Computed values

| Crystal | Space group | System | Functional | Density of states within about 0.4 eV of the Fermi level [states/eV per atom] |
|---|---|---|---|---|
| 4H-metallic silver | - | substitutional Ta (site 2 of 2), 1 of 36 replaced | GAM | 0.353 |
| Mg5Sb (magnesium antimonide) | Cmmm, #65 | Sn dopant on a Mg site (site 2 of 3), 1 of 30 replaced | AM05 | 0.412 |